First-principles data

1. Rb2AgBr3Cl in Amm2, #38, neutral missing Rb atom, 28-atom cell, chemical potentials of the pure elements: PET-MAD-S 1.6 (machine-learned potential) formation energy 4.34 eV
2. Ti3Nb3Al10 in Cmmm, #65, neutral missing Ti atom (next to 8 Al and 4 Ti), 32-atom cell, chemical potentials of the pure elements: rMS-RPBEl (remark: doubtful: it includes the strain energy of another functional's geometry) formation energy 1.79 eV
3. Ca3Ag2Zn2P4 in P-3m1, #164, neutral missing Zn atom, 33-atom cell, chemical potentials of the pure elements: PET-OMat-S (machine-learned potential) formation energy 1.09 eV
4. Rh6SnSb in Fm-3m, neutral Rh vacancy, 32-atom cell, from the pure elements: PBEsol formation energy 1.57 eV
5. BaSrTe2 in R3m, neutral Te vacancy (site 2 of 2), 28-atom cell, from the pure elements: SevenNet-l3i5 (machine-learned potential) formation energy 2.20 eV
6. Sn2Sb2Te5 in Cm, #8, neutral missing Sb atom (site 1 of 2), 36-atom cell, chemical potentials of the pure elements: r2SCAN (remark: doubtful: it includes the strain energy of another functional's geometry) formation energy 0.56 eV
7. Si11C in Pmm2, #25, neutral missing Si atom (site 7 of 7), Si-rich limit, 48-atom supercell: LDA (remark: doubtful: it includes the strain energy of another functional's geometry) formation energy 1.85 eV
8. La6In2Al in P31m, #157, neutral missing In atom, 27-atom cell, chemical potentials of the pure elements: SOGGA formation energy 1.72 eV
9. PtGeTe in P213, #198, neutral missing Ge atom, 24-atom cell, chemical potentials of the pure elements: SOGGA (remark: doubtful: it includes the strain energy of another functional's geometry) formation energy 2.83 eV
10. Cu2O3 in Cmmm, #65, neutral missing Cu atom (site 2 of 3), Cu-rich limit, 30-atom supercell: SevenNet-0 (machine-learned potential) formation energy 3.56 eV
11. Cd5S2SeTe2 in Cm, #8, neutral Se antisite on the S site (site 1 of 2), 30-atom cell, chemical potentials of the pure elements: HSE06 formation energy -0.01 eV
12. Ag2CdSiSeTe3 in Cm, #8, neutral missing Si atom, 32-atom cell, chemical potentials of the pure elements: HSE06 (remark: doubtful: it includes the strain energy of another functional's geometry) formation energy 3.73 eV
13. ordered InSe0.75S0.25, neutral missing Se atom (site 3 of 6) in a sheet, 32-atom cell, chemical potentials of the pure elements: r2SCAN+rVV10 (remark: doubtful: it includes the strain energy of another functional's geometry) formation energy 2.52 eV
14. HfRh3Ge2 in P63/mmc, #194, neutral missing Rh atom (14-fold site), 36-atom cell, chemical potentials of the pure elements: HSE06 (remark: doubtful: it includes the strain energy of another functional's geometry) formation energy 2.60 eV
15. In2CuAu3Sn3 in P3m1, #156, neutral Au antisite on the In site (4-fold site), 36-atom cell, chemical potentials of the pure elements: r2SCAN (remark: doubtful) formation energy 0.51 eV
16. ErAl3C3 in P63/mmc, #194, neutral missing Al atom (3-fold site), 42-atom cell, chemical potentials of the pure elements: PBEsol formation energy 5.77 eV
17. LiFePb2O6 in R3, neutral Pb-on-Fe antisite, 40-atom cell, from the pure elements: MS0 (remark: doubtful: it includes the strain energy of another functional's geometry) formation energy 3.28 eV
18. BaCaZn2Ga2 in P-3m1, #164, neutral missing Ba atom, 24-atom cell, chemical potentials of the pure elements: PBEsol formation energy 2.91 eV
19. Ag2Al in Cm, #8, neutral Al antisite on the Ag site (site 4 of 4), Al-rich limit, 36-atom supercell: PBEsol formation energy -0.04 eV
20. Hf3ZrS7Se in P3m1, #156, neutral missing S atom (site 4 of 7), 36-atom cell, chemical potentials of the pure elements: PBEsol (remark: doubtful: it includes the strain energy of another functional's geometry) formation energy 3.76 eV
21. Ca3Ag4Al7 in P-1, #2, neutral missing Ag atom (9-fold site), 28-atom cell, chemical potentials of the pure elements: r2SCAN formation energy 1.12 eV
22. Nb14FePt in P4/mmm, #123, neutral missing Nb atom (site 3 of 5), 32-atom cell, chemical potentials of the pure elements: r2SCAN formation energy 1.79 eV
23. ZrTi3Pt4Si4 in Pm, #6, neutral Zr antisite on the Pt site (site 2 of 4), 24-atom cell, chemical potentials of the pure elements: r2SCAN+SOC formation energy 2.71 eV
24. ScAg2Sb in P4/mmm, #123, neutral missing Sb atom, 32-atom cell, chemical potentials of the pure elements: rev-vdW-DF2 (remark: doubtful: it includes the strain energy of another functional's geometry) formation energy 2.32 eV